DFT results

crystal	system	functional	remark	quadrupole coupling C_Q of ¹⁷O [MHz]
amorphous In-Ga-Zn oxide (In:Ga:Zn = 3:2:1)	O atom (bonded to 1 In and 2 Ga; 3.44 Å from the defect) at an O vacancy with two H 2.1 and 4.1 Å away (charge +2; as one H on metal and a hydroxyl; the missing O was bonded to 1 In and 2 Ga; the metals nearest to the vacant site are Ga at 2.4 Å, In at 2.5 Å, Ga at 2.6 Å, In at 3.2 Å and In at 3.3 Å)	HSE06 on r2SCAN geometries	such values missed their lab check; a learned potential made the glass	4.31
InGaZnO4 (amorphous, quench rate = 270 K/ps)	O atom (bonded to 1 In and 3 Zn; 2.68 Å from the defect) at an O vacancy with one H 2.7 Å away (charge -1; as H on metal; the missing O was bonded to 1 In, 1 Ga and 1 Zn; the metals nearest to the vacant site are In at 1.3 Å, Ga at 1.6 Å, Zn at 2.7 Å, In at 3.1 Å and Ga at 3.4 Å)	LAK on r2SCAN geometries	such values missed their lab check; a learned potential made the glass; metals trap two of the electrons, and in HSE06 such forms are almost never as stable as charge +1	-1.52